[r2SCAN on HSE06 geometries] Si-I, pair made of a substitutional carbon impurity and a substitutional nitrogen impurity (C_Si–N_Si), charge 0, spin 1/2, about C3v symmetry, nucleus: Si with 4 Si at 2.35 to 2.40 Å, 3.74 Å from the atom with the most spin, mean of 6 alike (remark: sensitive to the k-mesh): N↑ − N↓ in the atom's Voronoi cell = 0.013 electrons
[a collision-limit estimate on ωB97M(2)//PBE0-D3(BJ)] gas-phase reaction Ru(Me-amd)3 → Ru(Me-amd)2 + Me-amd, Me-amd: N,N'-dimethylacetamidinato (remark: not checked against measurements): common logarithm of an upper bound on the high-pressure-limit rate constant in s⁻¹ at 200 °C = -11.8, common logarithm of an upper bound on the high-pressure-limit rate constant in s⁻¹ at 300 °C = -6.1, common logarithm of an upper bound on the high-pressure-limit rate constant in s⁻¹ at 400 °C = -2.0
[RPBE//rev-vdW-DF2] elementary step SiCl2I2* → SiClI2* + Cl* on the Ni-terminated (100) surface of δ-Ni2Si (axes b < a < c) (remark: the saddle is mainly another motion than the bond's breaking): forward barrier Ea,fwd, referenced to the adsorbed reactant = 0.42 eV, apparent activation energy relative to the gas-phase reactant = -0.09 eV
[HSE] regular Al–O bond near the interface between amorphous Al2O3 and amorphous ZrO2 on top of it, 1.0 Å into the amorphous Al2O3 from interface 1, total charge 0, reaction: among the atoms of Al-O + HF, a step that breaks Zr-F, Zr-F, O-Al, O-H and Al-O and forms O-H, Al-F and Al-F (remark: one path at one site in one model; an end point may not be fully relaxed; not checked against measurements): reaction energy = -0.23 eV
[r2SCAN ΔSCF on r2SCAN+rVV10 geometries] clean Ru(0001) surface, surface Ru atom (bonded to 9 Ru, and to Ti of the adsorbate; level with the adsorbate-free surface's top heavy atom) beside the adsorbed product of the step Ti(NMe2)4 → Ti(NMe2)3* + NMe2*, adsorbate coverage of 0.99 per nm² (remark: its lab check passed, but had no case like this; the product may have lower forms): Fermi-referenced Ru 3d5/2 XPS binding energy calibrated to a single measured peak = 279.57 eV, EB(Ru 3d5/2) − EB(substrate Ru 3d5/2) = -0.42 eV, initial-state contribution to the Ru 3d5/2 core-level shift relative to the substrate peak = -0.44 eV, screening component of the substrate-referenced ruthenium 3d5/2 binding-energy shift = 0.02 eV
[ωB97X-D3(BJ)] the reactant complex of the gas-phase protolysis RhCl3 + N2H4 → Rh(NH2NH)Cl2 + HCl, singlet (remark: a ground state's spin is unsure): entropy change from the isolated reactants at 298 K and 1 bar = -179.8 J/(mol K)
[DD-r2SCAN] GaInO4Zn in P2/m, pair made of substitutional lithium on the zinc site and substitutional silicon on the gallium site (Li_Zn–Si_Ga), ordered cation arrangement, most stable geometry at each charge q (remark: the supercell may bias an open shell's anisotropy; not checked against measurements): formation energy shift per percent of tensile biaxial (001) strain, q = +1, at EF = EV = 206 meV/%, first derivative of the defect formation energy with respect to tensile strain, [100] uniaxial stress, q = +1, Fermi level pinned at the top of the valence band = 25 meV/%
[r2SCAN+rVV10] (0001)-cut slab of B4 (wurtzite, P63mc) AlN with 10 cationic layers and vacuum on both sides, 2×2 slab, F⁻ on the positive side and H⁺ on the negative side, each at a coverage of 3 per 33 Å² (remark: not checked against measurements): ⟨M–N⟩ bond length of 3-coordinated N at the negative polar (P⁻) termination = 1.81 Å, average Bader charge of N bonded to 3 cations at the negative polar face = -2.36 e, mean metal–NH distance for NH bonded to 3 metal atoms at the negative polar face = 1.90 Å, mean atoms-in-molecules (AIM) charge of NH shared by 3 cations on the negatively poled face = -1.63 e
[ωB97M-V/SMD//B3LYP-D4 with no outer waters] aqueous [Si(C2H2O3)(OH)2(H2O)] complex, trigonal bipyramidal, singlet, ligand bound by 1 alcohol O and 1 carboxyl O; ligand, in any protonation state: glycolate: Si IAO atomic charge = 1.90 e, intrinsic atomic orbital charge on the glycolate ligand = -1.15 e, mean partial charge per coordinated hydroxide in the intrinsic atomic orbital basis = -0.49 e, IAO-derived charge of the aquo ligand = 0.23 e, max q_IAO(H) = 0.455 e
[transition-state theory on ωB97M-V//r2SCAN+rVV10] a-TiO2 (4.1 OH/nm²), reaction O-H* + Ti(NMe2)4 → O-Ti(NMe2)3* + HNMe2 (Ti(NMe2)4 = tetrakis(dimethylamido)titanium), 1.46 nm² surface unit cell, gas-phase pressure of 10 Pa (remark: r2SCAN+rVV10 missed its lab check on sticking probabilities; an upper limit; no saddle was found; one patch of a glass that a learned potential made): log10 of net reaction events per site per second at 150 °C, disregarding competing reactions = 4.2, log10 of net reaction events per site per second at 250 °C, disregarding competing reactions = 4.2, log10 of net reaction events per site per second at 350 °C, disregarding competing reactions = 4.1, log10 of net reaction events per site per second at 450 °C, disregarding competing reactions = 4.1
[B3LYP-D4/C-PCM] the intermediate in the aqueous cleavage of the Si-N bond of Si(OH)3-NH2 (a cluster model of silicon nitride) by OH⁻, no further explicit waters, etchant at 1 mol/L, associative path; at this point: adduct: Si–N_LG distance (LG: leaving group) = 2.113 Å
[rev-vdW-DF2//r2SCAN+rVV10] Al(111) + 7.3 Br/nm² (adsorbed on the bare surface), removal of one surface atom as AlBr2(g), lateral cell area of 0.83 nm² (remark: not checked against measurements; a rebuilt layer, which a real surface needn't reach; an upper bound): energy required for removal at the least strongly held site found, any ligands being taken from the surface = 2.17 eV
[r2SCAN-D4//ωB97X-D3(BJ)] gas-phase ion-pair formation e⁻ + Rh(Me-amd)(cod) → Rh(Me-amd)⁻ + cod⁺ + e⁻, Me-amd: N,N'-dimethylacetamidinato, cod: 1,5-cyclooctadiene (remark: not checked against measurements; a ground state's spin is unsure): thermochemical threshold at 0 K = 11.88 eV
[a collision-limit estimate on PBE0-D3(BJ)] the gas-phase reaction CoCp(CO)(PF3) → CoCp(CO) + PF3 (remark: not checked against measurements): common logarithm of an upper bound on the high-pressure-limit rate constant in s⁻¹ at 200 °C = 6.4, common logarithm of an upper bound on the high-pressure-limit rate constant in s⁻¹ at 300 °C = 8.8, common logarithm of an upper bound on the high-pressure-limit rate constant in s⁻¹ at 400 °C = 10.4
[PBEsol on HSE06 geometries] quartz (O2Si) in P3221, pair made of substitutional boron on the silicon site and substitutional nitrogen on the oxygen site (B_Si–N_O), charge 0, spin 1, about C1 symmetry, nucleus: Si with 3 O at 1.59 to 1.60 Å and 1 N at 1.78 Å, 1.78 Å from the atom with the most spin (remark: the ground state is unsure; HSE06, which gave the structure, may spread the hole too far; the isotropic part lacks core polarization): isotropic hyperfine interaction with the ²⁹Si nucleus = 23.3 MHz, silicon-29 dipolar hyperfine coupling constant (A∥ − A_iso)/2 = -0.80 MHz
[HSE] GaLa3 in Pm-3m, crystal structure from r2SCAN (remark: the lattice has imaginary phonons at 295 K in one or more functionals): mean Fermi velocity vF = 4.56 ×10⁵ m/s
[B2GP-PLYP-D3(BJ)//ωB97X-D3(BJ)] gas-phase electron–ReO3Cl collision process yielding the ReO3⁺ fragment ion, a neutral Cl atom and 2 free electrons (remark: not checked against measurements): thermochemical threshold at 0 K = 14.57 eV
[CCSD(T)//ωB97X-D3(BJ)] WCl5 + SiCl2 → W(SiCl3)Cl4 (insertion, gas phase) (remark: the same calculation in ωB97M-V missed its lab check on transition metals' reaction enthalpies; strong spin-orbit coupling is left out): heat of reaction ΔH at 298 K = -157.3 kJ/mol
[r2SCAN+rVV10] a free-standing (010) film of 8 cation layers cut from polar orthorhombic (Pca21) ZrO2, polar axis c, with 2 H2O taken up on each face per 27 Å² cell (remark: not checked against measurements): surface excess stress parallel to the cell edge of length 5.08 Å (positive values indicate tension) = -0.80 N/m, surface stress component perpendicular to the 5.08 Å axis (positive in tension) = -1.33 N/m, shear surface stress along the 5.08 Å cell edge (absolute value) = 0.00 N/m
[rev-vdW-DF2] CO(ads) on Mo(110), simulation cell of 1.12 nm² in the surface plane: work function Φ at 0.9 nm⁻² = 4.94 eV, mean Bader charge per adsorbate at 0.9 per nm² = -1.09 e, work function Φ at 3.6 nm⁻² = 5.30 eV, mean Bader charge per adsorbate at 3.6 per nm² = -1.09 e, work function Φ at 5.3 nm⁻² = 5.74 eV, mean Bader charge per adsorbate at 5.3 per nm² = -0.83 e
[PBEsol + Landauer transport] asymmetric (1 0 1)/(4 3 -5) GB with 44° misorientation in Os2Al3-type Ru2Al3 (remark: the same calculation in r2SCAN missed its lab check on pure metals' clean boundaries): areal resistance = 2.27 fΩ m², mean electron reflection probability for incidence from the (1 0 1) grain = 51.8 %, mean electron reflection probability for incidence from the (4 3 -5) grain = 54.5 %, Landauer conductance per unit area = 0.2337 ×10¹⁵ S/m²
[HSE06 on r2SCAN geometries] amorphous In-Zn oxide (In:Zn = 1:3), Zn atom (bonded to 4 O; 2.30 Å from the defect) at an O vacancy (charge 0; the missing O was bonded to 1 In and 3 Zn; nearest metals In at 1.7 Å, Zn at 1.8 Å, Zn at 1.9 Å, Zn at 2.3 Å and Zn at 3.4 Å) (remark: such values missed their lab check; a learned potential made the glass): ⁶⁷Zn quadrupolar coupling constant C_Q = 26.1 MHz
[DD-r2SCAN] β-Si3N4 in P63/m, As on N's site, on the N site with 3 Si neighbours at a mean 1.73 Å, net spin 0 μB at charge +2 and 1 μB at charge +1 (remark: one charge is never the lowest (negative U)): mass-weighted lattice relaxation ΔQ between the +2 and +1 charge states = 4.38 amu^½ Å, peak atomic displacement for the +2/+1 charge-state pair = 0.46 Å
[r²SCAN] interphase boundary between the (110) faces of bcc molybdenum and CsCl-structure ScAl, lower crystal first, 9:4 ratio of surface cells, max. strain 0.4%, 19° between close-packed directions of adjacent crystals (remark: an idealized interface): Q_Bader/A of the lower Mo = -5.1 e/nm², net Bader charge per unit area of the upper ScAl = 5.1 e/nm²